Q: What does HSE06 give for Ba3Ta2O3S4 (space group P6_3, No. 173)?
A: The volume is 23.3 Å³ per atom.

Task: estimate the LDA result for CsZnBi (space group P4/nmm, No. 129).
Answer: volume 32.7 Å³ per atom